{"formula": "Nb3Ru6AlAg2", "sg": "Immm, No. 71", "xc": "DFT-HSE06", "heat of formation [eV atom⁻¹]": -0.22}
{"formula": "BeZn5S4Te2", "sg": "P3m1", "xc": "PET-MAD-S 1.6 (machine-learned potential)", "heat of formation [eV atom⁻¹]": -0.83}
{"formula": "LaFe2Ge", "sg": "P63/mmc, No. 194", "xc": "DFT (LDA)", "remark": "doubtful: it includes the strain energy of another functional's geometry", "heat of formation [eV atom⁻¹]": -0.24}
{"formula": "K2InGaSb2", "sg": "Cm, No. 8", "xc": "DFT (LDA)", "heat of formation [eV atom⁻¹]": -0.37}
{"formula": "K2Te5", "sg": "C2/m", "xc": "PET-MAD-S 1.6 (machine-learned potential)", "heat of formation [eV atom⁻¹]": -0.67}
{"formula": "LiScTi2O6", "sg": "R3, No. 146", "xc": "DFT-HSE06", "heat of formation [eV atom⁻¹]": -3.22}
{"formula": "PbHg3Te4", "sg": "R3m, No. 160", "xc": "PET-OMAD-S (machine-learned potential)", "heat of formation [eV atom⁻¹]": -0.12}
{"formula": "Hf2Ga3", "sg": "Cmcm, No. 63", "xc": "DFT (LDA)", "remark": "doubtful: it includes the strain energy of another functional's geometry", "heat of formation [eV atom⁻¹]": -0.47}
{"formula": "Zr2SiGeO8", "sg": "I-4m2", "xc": "TPSS", "heat of formation [eV atom⁻¹]": -2.88}
{"formula": "Sc2SbTe", "sg": "Pmmn, No. 59", "xc": "PET-OMAD-S (machine-learned potential)", "heat of formation [eV atom⁻¹]": -1.15}
{"formula": "MgPb4Zn2Te7", "sg": "Imm2", "xc": "DFT-PBEsol", "heat of formation [eV atom⁻¹]": -0.24}
{"formula": "InBAsSb", "sg": "P4/mmm", "xc": "OFR2", "heat of formation [eV atom⁻¹]": 0.68}
{"formula": "VPdPt", "sg": "Fmm2, No. 42", "xc": "DFT-PBEsol", "heat of formation [eV atom⁻¹]": -0.46}
{"formula": "Au2CdZn", "sg": "P4/mmm, No. 123", "case": "initial structure: P4/mmm", "xc": "vdW-DF3-opt2", "remark": "doubtful: it includes the strain energy of another functional's geometry", "heat of formation [eV atom⁻¹]": -0.20}
{"formula": "LaRhAuGa2", "sg": "P4/nmm, No. 129", "xc": "optPBE-vdW", "heat of formation [eV atom⁻¹]": -0.73}
{"formula": "AuGeBi", "sg": "P3m1, No. 156", "xc": "DFT-r2SCAN", "remark": "doubtful: it includes the strain energy of another functional's geometry", "heat of formation [eV atom⁻¹]": 0.15}
{"formula": "SnGe12Pb3", "sg": "Pm, No. 6", "xc": "DFT-r2SCAN", "heat of formation [eV atom⁻¹]": 0.12}
{"formula": "CoNiSn", "sg": "F-43m, No. 216", "xc": "MS-PBEl", "remark": "not the ground state; doubtful", "heat of formation [eV atom⁻¹]": 0.15}
{"formula": "TiReFe4", "sg": "F-43m, No. 216", "xc": "vdW-DF2", "heat of formation [eV atom⁻¹]": -0.10}
{"formula": "Ta4Nb2C3", "sg": "P3m1, No. 156", "xc": "PET-OMat-S (machine-learned potential)", "heat of formation [eV atom⁻¹]": -0.59}
{"formula": "ZrPt5Cu2", "sg": "I4/mmm, No. 139", "xc": "DFT (LDA)", "heat of formation [eV atom⁻¹]": -0.61}
{"formula": "Li2NbVSe4", "sg": "P-6m2", "xc": "r2SCAN-L", "heat of formation [eV atom⁻¹]": -1.09}
{"formula": "V4Co5Bi5", "sg": "I-4", "xc": "PET-OMat-S (machine-learned potential)", "heat of formation [eV atom⁻¹]": 0.15}
{"formula": "VMoP2", "sg": "P-6m2, No. 187", "xc": "DFT-r2SCAN", "heat of formation [eV atom⁻¹]": -0.78}
{"formula": "Ga3NP2", "sg": "P3m1", "xc": "DFT-HSE06", "remark": "doubtful: it includes the strain energy of another functional's geometry", "heat of formation [eV atom⁻¹]": -0.29}
{"formula": "LaPtPdIn", "sg": "P63mc, No. 186", "xc": "MS-PBEl", "remark": "doubtful: it includes the strain energy of another functional's geometry", "heat of formation [eV atom⁻¹]": -0.88}
{"formula": "Li2BaPH", "sg": "Cmcm, No. 63", "xc": "DFT-HSE06", "remark": "doubtful: it includes the strain energy of another functional's geometry", "heat of formation [eV atom⁻¹]": -0.84}
{"formula": "CaRu4Sb12 skutterudite", "xc": "WC", "remark": "doubtful: it includes the strain energy of another functional's geometry", "heat of formation [eV atom⁻¹]": -0.28}
{"formula": "Co3Al2Se6", "sg": "R3, No. 146", "xc": "DFT-HSE06", "heat of formation [eV atom⁻¹]": -0.87}
{"formula": "Au3Ag4", "sg": "Immm, No. 71", "xc": "DFT-PBEsol", "heat of formation [eV atom⁻¹]": -0.06}
{"formula": "HfWSi2C4", "sg": "P3m1, No. 156", "case": "P3m1 ordered phase, 30% dissimilar pairs", "xc": "MS-PBEl", "heat of formation [eV atom⁻¹]": 0.17}
{"formula": "In2NAs", "sg": "P3m1, No. 156", "xc": "DFT-PBEsol", "heat of formation [eV atom⁻¹]": 0.18}